Calculated properties

Crystal & System & Theory & Remark & Result \\
\hline
CH$_{2}$C* dissociation to CHC* + H* at the (111) surface of molybdenum & - & optB88-vdW//rev-vdW-DF2 & the same calculation in rev-vdW-DF2 missed its lab check & activation energy from the adsorbed reactant 0.45 eV \\
reaction Al(acac)(CH3)* → Al(acac)* + CH3* on Ru(0001) & acac: acetylacetonate & RPBE//rev-vdW-DF2 & - & activation energy from the adsorbed reactant 0.87 eV \\
the reaction cyclo[CCH2CH2CHCH(O)CH2CH2CH]* → cyclo[CCCH2CH2CH(O)CHCH2CH2]* + H* on Ir(211) & - & r2SCAN+rVV10//rev-vdW-DF2 & the same calculation in rev-vdW-DF2 missed its lab check & activation energy from the adsorbed reactant 0.25 eV \\
SiCl$_{2}$SiCl$_{3}$* → SiCl$_{3}$* + SiCl$_{2}$* on Si-terminated CoSi$_{2}$(111) & - & rev-vdW-DF2 & this method missed its lab check & activation energy from the adsorbed reactant 0.52 eV \\
CHNH* dissociation to CNH* + H* at the (110) surface of tungsten & - & optB88-vdW//rev-vdW-DF2 & the same calculation in rev-vdW-DF2 missed its lab check & activation energy from the adsorbed reactant 1.18 eV \\
reaction Mo((CH3)3CN)* → Mo* + (CH3)3CN* on Si-terminated hexagonal MoSi2(10-11) & - & r2SCAN+rVV10//rev-vdW-DF2 & the same calculation in rev-vdW-DF2 missed its lab check; the saddle has no imaginary mode on a rigid slab; the barrier may be too low, as DFT didn't follow the whole path & activation energy from the adsorbed reactant 1.22 eV \\
*SiBr$_{2}$I → *SiBr$_{2}$ + *I on C54-TiSi$_{2}$(111) (Si-terminated) & - & optB88-vdW//rev-vdW-DF2 & the same calculation in rev-vdW-DF2 missed its lab check & activation energy from the adsorbed reactant 0.08 eV \\
the reaction CH2* → CH* + H* on Rh(111) & - & RPBE//rev-vdW-DF2 & - & activation energy from the adsorbed reactant 0.07 eV \\
surface reaction Al(CH$_{3}$CH(CH$_{3}$)O)Cl$_{2}$(ads) → Al(CH$_{3}$CH(CH$_{3}$)O)Cl(ads) + Cl(ads) on aluminum-terminated Al$_{3}$Ti(110) & - & rev-vdW-DF2 & this method missed its lab check; the top lies below the separated reactants or products & activation energy from the adsorbed reactant 0.27 eV; TS energy vs. gas-phase reactant -2.40 eV \\
the reaction SiH2* → SiH* + H* on Co/Si-terminated CoSi(100) & - & rev-vdW-DF2 & this method missed its lab check; the top lies below the separated reactants or products & activation energy from the adsorbed reactant 0.19 eV \\
cleavage of iodine from surface-bound SiClI, with SiCl and I both staying adsorbed, on TaSi$_{2}$(10-12) terminated by silicon & - & rev-vdW-DF2 & this method missed its lab check & activation energy from the adsorbed reactant 0.04 eV \\
dissociation of adsorbed AlHI into AlI* and H* on Al-terminated θ-CuAl$_{2}$(001) & - & r2SCAN+rVV10//rev-vdW-DF2 & the same calculation in rev-vdW-DF2 missed its lab check & activation energy from the adsorbed reactant 0.62 eV \\
the reaction SiCl3OCH(CH2N(CH3)2)(CH3)* → SiCl2OCH(CH2N(CH3)2)(CH3)* + Cl* on Ni-terminated δ-Ni2Si(100) (axes b < a < c) & - & RPBE//rev-vdW-DF2 & it probably has a faster way to split; DFT didn't follow the whole path & activation energy from the adsorbed reactant 0.57 eV; TS energy vs. gas-phase reactant 0.59 eV \\
scission of CH$_{3}$CCH* into CH$_{3}$CC* and H* on the (011) face of PtSi terminated by Si (axes b < a < c) & - & r2SCAN+rVV10//rev-vdW-DF2 & the same calculation in rev-vdW-DF2 missed its lab check & activation energy from the adsorbed reactant 2.13 eV; TS energy vs. gas-phase reactant -0.41 eV \\
CH$_{2}$OH* dissociation to CHOH* + H* at the (111) surface of copper & - & r2SCAN+rVV10//rev-vdW-DF2 & the same calculation in rev-vdW-DF2 missed its lab check & activation energy from the adsorbed reactant 0.91 eV \\
the reaction Mo((CH3)3CN)2(N(CH3)2)2(NH)* → Mo((CH3)3CN)2(N(CH3)2)2* + NH* on Mo/N-terminated β-Mo2N(001) & - & rev-vdW-DF2 & this method missed its lab check & activation energy from the adsorbed reactant 0.55 eV \\